Formula  Space group  Case  Method  Remark  Result
alpha-quartz SiO2  P3221  B on Si's site next to B on Si's site, charge -1, spin 1/2, about C1 symmetry, nucleus: O with 1 B at 1.43 Å and 1 Si at 1.59 Å, 2.4 Å from the atom with the most spin  DFT-HSE06  -  smallest-magnitude principal value of the ¹⁷O hyperfine tensor 1.32 MHz; intermediate-magnitude principal value of the ¹⁷O hyperfine tensor 1.79 MHz; principal component of A(¹⁷O) with the largest absolute value -16.0 MHz; core spin-polarisation contribution to A_iso(¹⁷O) 4.53 MHz
otherwise H-covered AlN(0001)  -  reaction NH2* + H* → NH3(g) (recombinative desorption) at two neighbouring top atoms (Al-NH2 and Al-H), H on three top atoms in four, 1.00 nm² cell  HSE06-D3(BJ)//r2SCAN+rVV10  not checked against measurements; the surface rearranged as it relaxed  reaction energy ΔE with the products at infinite separation 4.27 eV
aqueous cleavage of the Si-O bond of SiF2-O in the ring SiF2O(SiH2O) (a cluster model of strained SiO2) by acid hydrolysis with H3O⁺  -  3 further explicit waters, etchant at 1 mol/L, associative path  ωB97M-V/SMD//B3LYP-D4  this method missed its lab check; probably too high, as the hydronium must stay beside the bond  electronic complexation energy (reactant complex minus separated reactants) -21.5 kJ/mol; ΔE_el(separated reactants → intermediate adduct) -60.2 kJ/mol; ΔE_el(TS2, Si–O cleavage + 2 H transfers) vs. separated reactants -59.6 kJ/mol; ΔE_el(separated reactants → product complex) -140.9 kJ/mol
Cp adsorbed on Ni-terminated δ-Ni2Si(100) (axes b < a < c)  -  -  rev-vdW-DF2  -  d_min(C–Ni), adsorbate C to surface Ni 2.07 Å; longest C–C bond in the adsorbed species 1.46 Å
free-standing Hf₀.₅Zr₀.₅O₂ slab (parent phase: monoclinic P21/c, orientation: (110), cation layers: 8)  -  Hf and Zr in alternate planes, at -1.5% biaxial strain, bare  r2SCAN+rVV10  not checked against measurements  average cation Bader charge in cation layer 1 (counted from the surface with the higher vacuum level) 2.58 e; average cation Bader charge in cation layer 2 (counted from the surface with the higher vacuum level) 2.64 e; average cation Bader charge in cation layer 3 (counted from the surface with the higher vacuum level) 2.66 e; average cation Bader charge in cation layer 4 (counted from the surface with the higher vacuum level) 2.66 e; average cation Bader charge in cation layer 5 (counted from the surface with the higher vacuum level) 2.66 e; average cation Bader charge in cation layer 6 (counted from the surface with the higher vacuum level) 2.66 e
gas-phase reaction TiCl3(OtBu) → TiCl2(OtBu) + Cl  -  -  r2SCAN-D4//PBE0-D3(BJ)  -  bond dissociation enthalpy (BDE) at 298 K 420.5 kJ/mol
two-atom system of uncharged O and Ge in free space  -  lowest electronic state found, head-on collision, by centre-of-mass energy  scalar-relativistic ωB97M-V  not checked against measurements  minimum interatomic separation R_min in a collision at 1 eV 1.241 Å; minimum interatomic separation R_min in a collision at 3 eV 1.211 Å; minimum interatomic separation R_min in a collision at 10 eV 1.132 Å; minimum interatomic separation R_min in a collision at 30 eV 1.005 Å; minimum interatomic separation R_min in a collision at 100 eV 0.806 Å; minimum interatomic separation R_min in a collision at 300 eV 0.591 Å
Rh  Fm3̄m  Pb at a substitutional site  DFT-r2SCAN  -  relaxation volume in a 216-site supercell 8.6 Å³; minimum interatomic distance between the defect atom and Rh 2.76 Å; QTAIM charge of the Pb defect atom 0.60 e
Cl at the coherent interface of Rh(111) with Ru(0001)  -  substituting for Rh 1.1 Å from the interface plane, one solute atom per 0.75 nm², matched at 1:1 surface cells, rotated by 0°, Ru strained by -0.6% and -0.6%  DFT-r2SCAN  not checked against measurements; an idealized interface, with no sites tried inside the Ru  dopant or impurity segregation energy, bulk Rh substitutional site as zero (negative if trapped) 0.26 eV
short-circuited Ru(0001)/Hf₀.₅Zr₀.₅O₂(111)/Ru(0001) capacitor with a polar Pca2_1 film  -  6 cation planes thick, ordered alloy, hcp Ru strained to fit the film, abrupt single-domain model, polarization counted from cubic fluorite, with 1/2 O added and 1/2 H added for each outermost cation at its top interface, polarized toward the top interface  r2SCAN+rVV10  not checked against measurements; the film became distorted at an interface; includes any change in the interface's reconstruction  energy change from the stoichiometric interface (relative to O2 and H2 at 0 K, uncorrected) -3.52 eV per OH added
Si(110), with one H on each top Si atom  -  etch step (*Si)(*SiH)SiF2 + HCl(g) → (*Si)SiClF2 + *SiH2 (HCl breaking the Si-Si chain bond; once the site has reacted with 1 HF), 1.25 nm² cell  r2SCAN+rVV10  this method missed its lab check on barriers  barrier height ΔE‡ above the adsorbed pre-reaction complex 1.24 eV; transition-state energy relative to the separated reactants 1.04 eV; reverse barrier height 1.14 eV
SiHCH₃* -> SiCH₃* + H* on RhSi(011) with the MnP structure, Si-terminated, in the b < a < c setting  -  -  rev-vdW-DF2  -  Si-H separation at the saddle point for the dissociating bond 3.03 Å; magnitude of the imaginary frequency at the transition state in the rigid-slab approximation 56 1/cm; net Bader charge of the adsorbate at the transition state 0.24 e; zero-point energy contribution to the forward activation barrier -0.03 eV
SiH₂I₂ on clean monoclinic ZrO₂(1̄11)  -  coverage 0.75 per nm², reacted: split into SiH2I (on O and Zr) and I (on Zr), 1 I-Si bond opened  rev-vdW-DF2//r2SCAN+rVV10  not checked against measurements; other products may be lower  energy of reactive adsorption from the gas phase, negative for exothermic adsorption -2.49 eV
ion-pair production in the gas phase (e + AlHBr₂ → AlBr₂⁺ + H⁻ + e)  -  -  PBE0-D3(BJ)//ωB97X-D3(BJ)  not checked against measurements  thermodynamic energy threshold E_thr at 0 K 10.35 eV
gas-phase reaction GaMe2(NHEt) → GaMe2(NH2) + C2H4  -  -  CCSD(T)//PBE0-D3(BJ)  not checked against measurements  ΔH(298 K) of reaction 62.7 kJ/mol
one N atom replacing one O atom in amorphous In-Ga oxide (In:Ga atomic ratio 1:1)  -  at an O site originally bonded to Ga at 1.82 Å, In at 2.03 Å, Ga at 2.11 Å, Fermi level at the conduction band minimum, against ½N2 and ½O2  DFT-r2SCAN  a learned potential made the glass; not checked against measurements, and a related check on crystals missed; a single hole may be bound too weakly; one site in one model; includes a lasting rearrangement of the glass  ΔE_f (charge 0) 4.54 eV
MgO  Fm3̄m  O primary knock-on atom (PKA), bonded to 6 Mg, 184-atom cell at 0 K, kicked about 3° off [100], 3° from pointing at a bonded neighbour, on a line that passes 0.1 Å from the Mg atom 2.1 Å ahead  r2SCAN molecular dynamics  -  greatest distance of the primary recoil atom from its original site for an initial kinetic energy of 88.7 eV 1.44 Å; greatest distance of the primary recoil atom from its original site for an initial kinetic energy of 97.2 eV 1.47 Å; greatest distance of the primary recoil atom from its original site for an initial kinetic energy of 106 eV 1.51 Å
gaseous CF2I2  -  name: difluorodiiodomethane  ωB97X-D3(BJ)  -  center-to-ligand C-F separation 1.340 Å; center-to-ligand C-I separation 2.132 Å; F-C-F bond angle 107 °; ∠F–C–I 109 °; I-C-I bond angle 112 °
Ru(0001) surface with a monolayer of hydrogen adsorbed at fcc hollow sites  -  surface Ru atom (bonded to 2 H and 9 Ru, and to Br of the adsorbate; level with the adsorbate-free surface's top heavy atom; one of 3 alike) beside adsorbed atomic Br, coverage 0.99 per nm²  r2SCAN on r2SCAN+rVV10 geometries  a bond of the surface opens  Bader charge on Ru in the ground state 0.19 e; Bader charge on Ru in the core-hole state, including the charge of the hole -0.12 e
coincidence interface of B20 CoSi(001) with bcc Ta(110)  -  matched at 6:15 surface cells, rotated by 1°, Ta strained by 2.7% and -3.2%  RPBE  the same calculation in r2SCAN missed its lab check; an idealized interface; the interface was relaxed in a higher electronic state; its electronic or magnetic state is unsure  work of adhesion of the interface 3.34 J m-2
the reaction HCHO* → CH2* + O* on Ni(111)  -  -  rev-vdW-DF2  this method missed its lab check  E_TS − E_IS, with the adsorbed reactant as initial state 0.82 eV; transition-state energy referenced to the vapour-phase reactant -0.20 eV
a-InGaZnO (In:Ga:Zn = 2:1:2)  -  Zn atom (bonded to 4 O; 3.78 Å from the defect) at an O vacancy (charge 0; the missing O was bonded to 2 Ga and 1 Zn; nearest metals Ga at 1.4 Å, Ga at 1.7 Å, Zn at 2.0 Å, Zn at 3.0 Å and In at 3.2 Å)  HSE06 on r2SCAN geometries  such values missed their lab check; a learned potential made the glass  ⁶⁷Zn NQCC (C_Q) 16.2 MHz
polar orthorhombic (Pca21) ZrO₂ with Sr on 3.12% of the cation sites and compensating vacancies on 1.56% of the O sites  -  (001) film at -1% biaxial strain, one quasi-random Zr31SrO63 cell, uniform polarization reversal with the polar and spacer layers swapping roles  r2SCAN+rVV10  this method missed its lab check; real films switch at far lower fields  intrinsic coercive field for forward switching, from the steepest slope of the energy path 9.0 MV/cm; intrinsic switching field from the maximum slope of the energy path, backward 7.3 MV/cm
regular Ge-Ge bond near the nitrogen-incorporated GeO₂/Ge(001) interface  -  1.1 Å into the Ge from interface 2, total charge 0, reaction: among the atoms of Ge-Ge + HF, a step that breaks Ge-Ge and F-H and forms Ge-H, Ge-H and Ge-F  RPBE + transition-state theory with a kT/h prefactor  one path at one site in one model; a more direct path may be much lower; not checked against measurements  log10 k_f (k_f in s⁻¹, ZPE-corrected) at 125 °C -6.3; log10 k_f (k_f in s⁻¹, ZPE-corrected) at 400 °C 1.8; log10 of the reverse-reaction rate per second with zero-point vibrational energy correction, 125 °C 1.3; log10 of the reverse-reaction rate per second with zero-point vibrational energy correction, 400 °C 6.3
isolated Al atom on suspended single-layer h-BN containing a V_B, strained 2% biaxially in tension  -  -  HSE06+rVV10 on r2SCAN+rVV10 geometries  the same calculation in r2SCAN+rVV10 missed its lab check; the saddle is unconfirmed  transition-state energy for penetration relative to the free atom -11.75 eV; transition-state energy for passing through the sheet, relative to an adatom on the pristine sheet -11.41 eV
one Ru interstitial in hydrogenated amorphous silicon carbide, a-SiC:H, at 42% H  -  charge +1, Fermi level at mid-gap, mean over cells' lowest sites  r2SCAN+rVV10 on r2SCAN geometries  not checked against measurements; the glass is a bond-switching model  incorporation energy with respect to bulk Ru 2.45 eV; solution energy relative to an isolated Ru atom -4.22 eV
an isolated pair of neutral Y and Bi atoms  -  lowest electronic state found, the interaction energy over the bare nuclei's repulsion  scalar-relativistic r2SCAN  not checked against measurements; lacks spin-orbit coupling, which matters here  φ(r = 1.8 Å) 0.000525; φ(r = 2 Å) 0.000216; φ(r = 2.2 Å) 3.28e-05; φ(r = 2.4 Å) -6.75e-05; φ(r = 2.6 Å) -0.000111
metal-ferroelectric-metal stack of (001)-oriented P4mm BaTiO₃ and Ir(001) electrodes at zero bias  -  16 cation planes thick, ending in TiO2 below and BaO above, fcc Ir strained to fit the film, abrupt single-domain model  LDA on r2SCAN+rVV10 geometries  not checked against measurements; a band edge may be pinned at the Fermi level; carriers spilled into the film in r2SCAN+rVV10, so barriers and fields reflect a pinned band edge, not the interface; such voltages were far off in lab checks, mostly with the wrong sign  built-in potential difference at zero D field (electron SBH, top minus bottom) 0.24 V
N on O's site in amorphous In-Ga-Zn oxide (In:Ga:Zn = 1:2:1)  -  at an O site originally bonded to Ga at 1.86 Å, In at 2.06 Å, In at 2.16 Å, Fermi level at the conduction band minimum, against ½N2 and ½O2  DFT-r2SCAN  a learned potential made the glass; not checked against measurements, and a related check on crystals missed; one site in one model; may include the glass's own relaxation  ΔE_f (charge +1) 5.51 eV; ΔE_f (charge -1) 4.13 eV
rhombohedral MoS₂  -  substitutional Ge on the S site, on the 3a site with 3 Mo neighbours at a mean 2.40 Å  r2SCAN+rVV10 with HSE06 band edges  -  most positive stable charge 0.00 e; lowest thermodynamically stable charge state -2 e
OH-terminated a-WO₃ (4.1 OH/nm²) as a model for tungsten native oxide  -  reaction Mo(C6H6)2 → C12H11Mo* + H* (by C-H scission), 1.46 nm² cell, gas at 10 Pa  transition-state theory on HSE06-D3(BJ)//r2SCAN+rVV10  r2SCAN+rVV10 missed its lab check on sticking probabilities; a higher saddle may lie on the way; a lower path may exist; a structure isn't fully relaxed; an electron probably moves on adsorption; its electronic state is in doubt; may be too low, as electrons probably enter the slab's coarsely sampled conduction band; one patch of a glass that a learned potential made; the adsorbed molecule is an ion; the path was followed in a higher electronic state; the product can fall back, so it assumes a further step that takes 1 s; with estimated vibrations  log10 of the net rate per site in s⁻¹ at 150 °C, ignoring competing reactions -11.7; log10 of the net rate per site in s⁻¹ at 250 °C, ignoring competing reactions -10.0; log10 of the net rate per site in s⁻¹ at 350 °C, ignoring competing reactions -10.4; log10 of the net rate per site in s⁻¹ at 450 °C, ignoring competing reactions -10.7
adsorbate-free Ir(111)  -  C atom (in CH3; bonded to 3 H, and to Ir of the surface) of the adsorbed product of the step SiMe3* → SiMe2* + Me* (earlier: SiMe3(NMe2) dissociates at its bond to NMe2), coverage 0.98 per nm²  PBEsol ΔSCF on r2SCAN+rVV10 geometries  its lab check passed, but had no case like this; the product may have lower forms  C 1s binding energy (referenced to the Fermi level, calibrated to one measured line) 282.96 eV